With DFT (r2SCAN), we obtain for Y<sub>2</sub>TiAl<sub>3</sub> [R-3m] a mean Bader charge on yttrium atoms of 1.40 e, a mean Bader charge on titanium atoms of 0.55 e and a mean Bader charge on aluminum atoms of -1.12 e.

Calculations on V<sub>2</sub>SiO<sub>5</sub> [Fddd] with hybrid DFT (HSE06) yield a magnitude of the largest V magnetic moment within atomic spheres of 1.50 μ_B.

With r2SCAN+rVV10, we obtain for Rb2Zn2SbAs [P-6m2] a Sb 5p orbital occupancy per atom of 4.7, an antimony 5p band centre (filled states only, Fermi level at zero) of -2.13 eV, an As 4s orbital occupancy per atom of 1.8, an arsenic 4s band centre (filled states only, Fermi level at zero) of -10.59 eV, an As 4p orbital occupancy per atom of 4.6 and an arsenic 4p band centre (filled states only, Fermi level at zero) of -2.26 eV.

With r2SCAN+rVV10, we obtain for Au<sub>2</sub>PoS [Cm] a CIELAB lightness L* of 77, a redness (a*) of -1, a CIELAB b* of 3 and a C* of 3.

With DFT (r2SCAN), we obtain for Rh3PdGe2 [Pmc21] an interband ε<sub>2</sub> at 3 eV of 13 and an interband ε<sub>2</sub> at 5 eV of 8.0.

With DFT (r2SCAN), we obtain for IrGe [Pnma] a Drude plasma frequency of 5.03 eV, a √⟨v_F²⟩ of 5.45 ×10⁵ m/s, a product of electrical resistivity ρ and carrier mean free path λ of 11.4 ×10⁻¹⁶ Ω m², a lowest Drude plasma frequency of 3.60 eV, a largest principal value of ω<sub>p</sub> of 6.32 eV and a resistivity–mean free path product along the best axis of 7.81 ×10⁻¹⁶ Ω m².

With r2SCAN+rVV10, we obtain for MnScInTe<sub>3</sub> [P2<sub>1</sub>/m] an electron effective mass at 8° from the normal to the ab plane of 0.88 m0, a m<sub>e</sub>* at 8° from a of 1.4 m0 and an effective electron mass in the b direction of 1.4 m0.

With DFT (r2SCAN), we obtain for CaPtRhO<sub>6</sub> [P-31c] a density of states at the Fermi level with spin-orbit coupling of 0.13 per eV per atom and a binding energy per atom relative to free atoms (SOC included) of 4.54 eV atom⁻¹.

Calculations on Ni<sub>2</sub>S [C2/c] with DFT (r2SCAN) yield an interband ε<sub>2</sub> at 3 eV of 9.2 and an interband ε<sub>2</sub> at 5 eV of 4.7.

With DFT (r2SCAN), we obtain for HfNb [P4/nmm] a bulk resistivity times mean free path along the axis where the product is largest of 12.7 ×10⁻¹⁶ Ω m².

With r2SCAN+U, we obtain for ZnCr<sub>3</sub>(SO<sub>4</sub>)<sub>6</sub> [R3] an E<sub>form</sub> of -1.70 eV atom⁻¹.

Calculations on RbMnTe<sub>2</sub> [I-4m2] with r2SCAN+rVV10 yield a wavelength at the reflectance minimum of 680 nm and a reflectance at the dip minimum of 6 %.